First-principles data

Compound & System & Theory & Remark & ¹⁷O quadrupolar coupling constant C_Q [MHz] \\
\hline
low-density amorphous structure of InGaZnO$_{4}$ at 4.75 grams per cubic centimetre & O atom (bonded to 1 In, 1 Ga and 1 Zn at 1.84 to 2.09 Å), sample 7, generated by quenching, no defect introduced & LAK on r2SCAN geometries & such values missed their lab check; a learned potential made the glass & 4.59 \\